DFT results

According to SevenNet-l3i5 (machine-learned potential), InAg2Ca in P63/mmc has a K_0 of 51 GPa.